Mg2TcO4 (C2/c) was studied in r²SCAN, where its calculated density equals 4.66 g cm⁻³, its decomposition energy ΔEd (compound minus competing phases) equals 57 meV per atom and its cohesive energy equals 5.37 eV atom⁻¹.

In the lab, LiReO4 (phase not stated) shows a density of 4.61 g/cm³. rhombohedral LiReO4 (R-3, no. 148) was studied in r²SCAN+rVV10, where its calculated density equals 4.15 g cm⁻³, its decomposition energy ΔEd (compound minus competing phases) equals 45 meV per atom and its cohesive energy equals 5.45 eV atom⁻¹.

tetragonal Ti4PbBi (I4mm, no. 107) was studied in r²SCAN, where its calculated density equals 8.22 g cm⁻³, its cohesive energy equals 4.14 eV atom⁻¹ and its density of states at the Fermi energy equals 0.68 per eV per atom.

As measured, CsAgO (KAgO type, I-4) has a density of 5.26 g/cm³ (X-ray density). Within r²SCAN, orthorhombic CsAgO (Cmcm, no. 63) is found to have a calculated density of 4.74 g cm⁻³ and a cohesive energy of 2.96 eV atom⁻¹.

tetragonal HgFeOF2 (I4122, no. 98) was studied in r²SCAN+U, where its calculated density equals 7.06 g cm⁻³ and its decomposition energy ΔEd (compound minus competing phases) equals -21 meV per atom.

orthorhombic BaSiH2 (Pnma, no. 62) was studied in GGA-PBEsol, where its calculated density equals 4.06 g cm⁻³ and its density of states at the Fermi energy equals 0.11 per eV per atom.

Within r²SCAN+rVV10, rhombohedral Tl2NiMn2O6 (R-3, no. 148) is found to have a calculated density of 6.97 g cm⁻³ and a cohesive energy of 4.64 eV atom⁻¹.

Within r²SCAN+rVV10, orthorhombic HgPdS2 (Pnnm, no. 58) is found to have a calculated density of 7.19 g cm⁻³, a decomposition energy ΔEd (compound minus competing phases) of 42 meV per atom and a cohesive energy of 3.15 eV atom⁻¹.

CsTiBr3 (Cmcm) was studied in r²SCAN, where its calculated density equals 4.26 g cm⁻³, its decomposition energy ΔEd (compound minus competing phases) equals -50 meV per atom and its cohesive energy equals 3.58 eV atom⁻¹.

Within r²SCAN+rVV10, tetragonal TlCuO (P4/nmm, no. 129) is found to have a calculated density of 8.63 g cm⁻³ and a cohesive energy of 3.60 eV atom⁻¹.

orthorhombic LuIrGa2 (Cmcm, no. 63) was studied in r²SCAN, where its calculated density equals 11.99 g cm⁻³, its decomposition energy ΔEd (compound minus competing phases) equals 8 meV per atom, its cohesive energy equals 5.09 eV atom⁻¹ and its density of states at the Fermi energy equals 0.52 per eV per atom.

hexagonal LiDyS2 (P63mc, no. 186) was studied in vdW-DF3-opt2, where its calculated density equals 4.85 g cm⁻³ and its decomposition energy ΔEd (compound minus competing phases) equals 25 meV per atom.

Experimentally, TiNiGe (NiTiSi type, Pnma) has a density of 7.11 g/cm³ (293 K, X-ray density, X-ray diffraction). TiNiGe (P63mc) (no spin) was studied in r²SCAN, where its calculated density equals 7.08 g cm⁻³, its cohesive energy equals 5.11 eV atom⁻¹ and its density of states at the Fermi energy equals 0.23 per eV per atom.

hexagonal NaAuTe (P63/mmc, no. 194) was studied in r²SCAN+rVV10, where its calculated density equals 7.49 g cm⁻³, its decomposition energy ΔEd (compound minus competing phases) equals 14 meV per atom, its cohesive energy equals 3.03 eV atom⁻¹ and its density of states at the Fermi energy equals 0.02 per eV per atom.

Within r²SCAN, cubic Mo3Zn (Pm-3n, no. 223) is found to have a calculated density of 9.79 g cm⁻³, a cohesive energy of 4.56 eV atom⁻¹ and a density of states at the Fermi energy of 0.62 per eV per atom.

In the lab, Ba2InSbSe5 (orthorhombic) shows a density of 5.65 g/cm³ (153 K, calculated from X-ray cell). Within r²SCAN, orthorhombic Ba2InSbSe5 (Cmc21, no. 36) is found to have a calculated density of 5.46 g cm⁻³, a decomposition energy ΔEd (compound minus competing phases) of -9 meV per atom and a cohesive energy of 3.80 eV atom⁻¹.

Within r²SCAN, hexagonal Mn2Cu3Ge3 (P63/mcm, no. 193) is found to have a calculated density of 7.08 g cm⁻³, a cohesive energy of 3.68 eV atom⁻¹ and a density of states at the Fermi energy of 0.30 per eV per atom.

Within r²SCAN, LiSr3Fe2N3 (Cccm) is found to have a calculated density of 4.36 g cm⁻³, a decomposition energy ΔEd (compound minus competing phases) of 49 meV per atom and a cohesive energy of 3.99 eV atom⁻¹.

orthorhombic Cr3CAs (Cmcm, no. 63) was studied in r²SCAN, where its calculated density equals 6.41 g cm⁻³, its decomposition energy ΔEd (compound minus competing phases) equals 57 meV per atom, its cohesive energy equals 4.30 eV atom⁻¹ and its density of states at the Fermi energy equals 0.31 per eV per atom.

triclinic Co3CrO4(OH)4 (P-1, no. 2) was studied in r²SCAN+rVV10, where its calculated density equals 5.48 g cm⁻³, its decomposition energy ΔEd (compound minus competing phases) equals 76 meV per atom and its cohesive energy equals 4.56 eV atom⁻¹.

Within GGA-PBE, V6GaSi (Pm-3) is found to have a calculated density of 6.28 g cm⁻³, a decomposition energy ΔEd (compound minus competing phases) of 3 meV per atom, a cohesive energy of 5.25 eV atom⁻¹ and a density of states at the Fermi energy of 1.83 per eV per atom.

TbAuIn (P-62m) was studied in r²SCAN, where its calculated density equals 11.39 g cm⁻³, its decomposition energy ΔEd (compound minus competing phases) equals -59 meV per atom and its density of states at the Fermi energy equals 0.38 per eV per atom.

Within r²SCAN, cubic HfFeSb (F-43m, no. 216) is found to have a calculated density of 10.30 g cm⁻³, a decomposition energy ΔEd (compound minus competing phases) of 82 meV per atom, a cohesive energy of 4.86 eV atom⁻¹ and a density of states at the Fermi energy of 0.39 per eV per atom.

monoclinic CoMn2F6 (P2/m, no. 10) was studied in r²SCAN+U, where its calculated density equals 4.10 g cm⁻³ and its decomposition energy ΔEd (compound minus competing phases) equals 76 meV per atom.

rhombohedral K6AsI3 (R3, no. 146) was studied in GGA-PBE, where its calculated density equals 2.16 g cm⁻³, its decomposition energy ΔEd (compound minus competing phases) equals 50 meV per atom and its cohesive energy equals 2.20 eV atom⁻¹.

Within r²SCAN+U, tetragonal CuCo2O4 (I41/amd, no. 141) is found to have a calculated density of 6.34 g cm⁻³ and a decomposition energy ΔEd (compound minus competing phases) of 21 meV per atom.

CsCuHgS2 (Cmme) was studied in r²SCAN+rVV10, where its calculated density equals 5.75 g cm⁻³, its decomposition energy ΔEd (compound minus competing phases) equals 47 meV per atom and its cohesive energy equals 3.01 eV atom⁻¹.

tetragonal Zr4InGe7 (I-4m2, no. 119) was studied in r²SCAN, where its calculated density equals 7.32 g cm⁻³, its decomposition energy ΔEd (compound minus competing phases) equals 21 meV per atom, its cohesive energy equals 4.95 eV atom⁻¹ and its density of states at the Fermi energy equals 0.23 per eV per atom.

Within GGA-PBE, tetragonal Fe3NiN (P4/mmm, no. 123) is found to have a calculated density of 7.45 g cm⁻³, a decomposition energy ΔEd (compound minus competing phases) of 39 meV per atom, a cohesive energy of 5.00 eV atom⁻¹ and a density of states at the Fermi energy of 0.52 per eV per atom.

Within GGA-PBE, tetragonal RbLu2F7 (P4/mbm, no. 127) is found to have a calculated density of 5.85 g cm⁻³, a decomposition energy ΔEd (compound minus competing phases) of 63 meV per atom and a cohesive energy of 5.48 eV atom⁻¹.

NiBe2 (I4/mmm) was studied in GGA-PBE, where its calculated density equals 4.92 g cm⁻³, its cohesive energy equals 4.39 eV atom⁻¹ and its density of states at the Fermi energy equals 0.45 per eV per atom.

Within r²SCAN, orthorhombic Ca2SbAs (P212121, no. 19) is found to have a calculated density of 3.88 g cm⁻³, a decomposition energy ΔEd (compound minus competing phases) of 31 meV per atom, a cohesive energy of 3.56 eV atom⁻¹ and a density of states at the Fermi energy of 0.05 per eV per atom.